Calculated properties

Within DFT-HSE06, MgCd2STe2 in Cm, #8 is found to have a calculated bandgap of 1.86 eV.